DFT results

LaCs3I6 (P42/m)
functional: r2SCAN and r2SCAN+rVV10
highest polar LO phonon frequency: 156 1/cm

Pd3Ni5 (P4/mmm)
functional: PBEsol
plasma frequency of the majority-spin carriers: 4.7 eV
majority-spin electronic density of states N_↑(EF): 0.20 per eV per atom
majority-spin electron–phonon coupling constant λ: 0.10
electron–phonon transport coupling constant λtr for majority-spin carriers: 0.091
ωp for minority-spin electrons: 3.7 eV
Fermi-level DOS of minority-spin electrons: 1.49 per eV per atom